| formula | symmetry | case | functional | remark | result |
|---|---|---|---|---|---|
| alpha-Al2O3 | R-3c | As on O's site, charge -1, no free-carrier scattering, averaged over directions | PBEsol (partly with r2SCAN force constants) + T-matrix and Boltzmann transport | the same calculation in r2SCAN missed its lab check on dopants that give free carriers; the defect's scattering is probably a little low | defect concentration giving Δκ_L/κ_L,0 = −10% at 300 K 1.5e+19 cm^-3; defect concentration giving Δκ_L/κ_L,0 = −50% at 300 K 2.3e+20 cm^-3 |
| C | Fd-3m | O on C's site, charge +2, no free-carrier scattering | r2SCAN + T-matrix and Boltzmann transport | this method missed its lab check on dopants that give free carriers | defect concentration giving Δκ_L/κ_L,0 = −10% at 300 K 2.4e+18 cm^-3; defect concentration giving Δκ_L/κ_L,0 = −50% at 300 K 3.6e+19 cm^-3 |
| 4H-SiC | - | vacancy on the Si sublattice, polytype 4H, site Si_h, q = +2, carrier scattering excluded, direction-averaged | r2SCAN + T-matrix and Boltzmann transport | this method missed its lab check on dopants that give free carriers; the defect's scattering is probably a little low; the change in the bonds probably reaches beyond the atoms calculated; a lower structure may have been missed; this charge state may not be the stable one; sensitive to a small gap between the defect's levels | defect concentration giving Δκ_L/κ_L,0 = −10% at 300 K 2.7e+18 cm^-3; defect concentration giving Δκ_L/κ_L,0 = −50% at 300 K 3.5e+19 cm^-3 |
| ZnInGaO4 | R3m | Fe on In's site, ordered model, neutral, 5 unpaired electrons, averaged over directions | PBEsol (partly with r2SCAN force constants) + T-matrix and Boltzmann transport | the same calculation in r2SCAN missed its lab check; leaves out scattering by the defect's spin or reorientation; the real, disordered material conducts heat much less well | defect concentration giving Δκ_L/κ_L,0 = −10% at 300 K 2.3e+20 cm^-3 |
| zinc-blende gallium(III) arsenide | - | Br substituting for As, charge state +2, free-carrier scattering neglected | HSE06 (partly with r2SCAN force constants) + T-matrix and Boltzmann transport | the same calculation in r2SCAN missed its lab check on dopants that give free carriers; the defect's scattering is probably a little low | defect concentration giving Δκ_L/κ_L,0 = −10% at 300 K 9.2e+18 cm^-3; defect concentration giving Δκ_L/κ_L,0 = −50% at 300 K 1.3e+20 cm^-3 |
| MgO | Fm-3m | Cd on Mg's site, neutral | r2SCAN + T-matrix and Boltzmann transport | this method missed its lab check | defect concentration giving Δκ_L/κ_L,0 = −10% at 300 K 2.6e+19 cm^-3; defect concentration giving Δκ_L/κ_L,0 = −50% at 300 K 4.5e+20 cm^-3 |
| zincite (ZnO) | - | point defect Sb_Zn, defects of charge +1, no scattering by free electrons or holes, mean over crystal directions | HSE06 (partly with r2SCAN force constants) + T-matrix and Boltzmann transport | the same calculation in r2SCAN missed its lab check on dopants that give free carriers; the defect's scattering is probably a little low | defect concentration giving Δκ_L/κ_L,0 = −10% at 300 K 2.8e+18 cm^-3; defect concentration giving Δκ_L/κ_L,0 = −50% at 300 K 6.3e+19 cm^-3 |
| zinc-blende InP | - | point defect Ni_i, charge state q = 0 | HSE06 (partly with r2SCAN force constants) + T-matrix and Boltzmann transport | the same calculation in r2SCAN missed its lab check; rough, as an atom is too loosely held to be harmonic | defect concentration giving Δκ_L/κ_L,0 = −10% at 300 K 8.2e+17 cm^-3; defect concentration giving Δκ_L/κ_L,0 = −50% at 300 K 2e+19 cm^-3 |
| w-AlN | - | point defect Y_Al, neutral defect, directionally averaged | PBEsol (partly with r2SCAN force constants) + T-matrix and Boltzmann transport | the same calculation in r2SCAN missed its lab check | defect concentration giving Δκ_L/κ_L,0 = −10% at 300 K 2.5e+18 cm^-3; defect concentration giving Δκ_L/κ_L,0 = −50% at 300 K 5.3e+19 cm^-3 |